According to r²SCAN+rVV10 on rescaled rev-vdW-DF2 geometries, Pt in place of one Nb atom 4.6 Å below the Nb(110) surface (remark: the same calculation in rev-vdW-DF2 missed its lab check on pure metals) has a substitution energy (Pt taken from solid Pt, Nb returned to solid Nb) of -2.11 eV.
At the rev-vdW-DF2 level, Si in place of one Ru atom 4.2 Å below the Ru(0001) surface (remark: this method missed its lab check on pure metals) shows a substitution energy (Si taken from solid Si, Ru returned to solid Ru) of -0.27 eV.
According to rev-vdW-DF2, one fluorine atom incorporated on the ruthenium sublattice of RuAl at 4.2 Å below the Al/Ru-terminated (110) face (F shifts off the site during geometry optimization) (remark: this method missed its lab check on pure metals) has a substitution energy (F taken from gaseous HF minus ½ H2, Ru returned to solid Ru) of 2.33 eV.
At the BEEF-vdW on rescaled rev-vdW-DF2 geometries level, a substitutional Ge atom in the top layer of W(100) (remark: the same calculation in rev-vdW-DF2 missed its lab check on pure metals) shows a substitution energy (Ge taken from solid Ge, W returned to solid W) of -1.63 eV and a segregation energy (from the like site 4.6 Å deep, negative if this site is favored) of -3.22 eV.
According to r²SCAN+rVV10 on rescaled rev-vdW-DF2 geometries, one ruthenium atom incorporated on the titanium sublattice of Ti$_5$Si$_3$ at 1.1 Å below the Si/Ti-terminated (0001) face (remark: the same calculation in rev-vdW-DF2 missed its lab check on pure metals; the slab may have a lower magnetic state) has a substitution energy (Ru taken from solid Ru, Ti returned to solid Ti) of -0.17 eV and a segregation energy (from the like site 3.8 Å deep, negative if this site is favored) of -0.01 eV.
According to RPBE on rescaled rev-vdW-DF2 geometries, W in place of one Ti atom in the top plane of the Si/Ti-terminated C54-TiSi2(131) surface (axis convention a < b < c) (remark: the same calculation in rev-vdW-DF2 missed its lab check on pure metals) has a substitution energy (W taken from solid W, Ti returned to solid Ti) of 1.13 eV and a segregation energy (from the like site 4.6 Å deep, negative if this site is favored) of 0.59 eV.
According to RPBE on rescaled rev-vdW-DF2 geometries, one Hf atom filling a single Al vacancy 2.2 Å beneath the Al/Ir-terminated (110) facet of IrAl (remark: the same calculation in rev-vdW-DF2 missed its lab check on pure metals) has a substitution energy (Hf taken from solid Hf, Al returned to solid Al) of -0.05 eV and a segregation energy (from the like site 4.4 Å deep, negative if this site is favored) of -0.34 eV.
At the rev-vdW-DF2 level, the Si-terminated Mo$_3$Si(110) slab with Sb substituted at one Si site 3.2 Å below the surface (remark: this method missed its lab check on pure metals) shows a substitution energy (Sb taken from gaseous SbH3 minus 3/2 H2, Si returned to solid Si) of 0.38 eV.
At the r²SCAN+rVV10 on rescaled rev-vdW-DF2 geometries level, In in place of one Ta atom in the top plane of the Ta(110) surface (remark: the same calculation in rev-vdW-DF2 missed its lab check on pure metals) shows a substitution energy (In taken from gaseous InH3 minus 3/2 H2, Ta returned to solid Ta) of -3.17 eV and a segregation energy (from the like site 4.6 Å deep, negative if this site is favored) of -1.09 eV.
According to rev-vdW-DF2, Ti-doped Rh(110) (one substitutional dopant, site 5.2 Å below the surface) (remark: this method missed its lab check on pure metals) has a substitution energy (Ti taken from solid Ti, Rh returned to solid Rh) of -2.49 eV.
At the rev-vdW-DF2 level, As substituting for one Al atom at a depth of 2.3 Å in Al-terminated θ-CuAl$_2$(001) (remark: this method missed its lab check on pure metals; metastable, as the impurity lies lower away from the site) shows a substitution energy (As taken from gaseous AsH3 minus 3/2 H2, Al returned to solid Al) of -0.25 eV and a segregation energy (from the like site 4.7 Å deep, negative if this site is favored) of 0.04 eV.
At the rev-vdW-DF2 level, F-doped Mo(110) (one substitutional dopant, site 4.4 Å below the surface) (F shifts off the site during geometry optimization) (remark: this method missed its lab check on pure metals) shows a substitution energy (F taken from gaseous HF minus ½ H2, Mo returned to solid Mo) of 3.67 eV.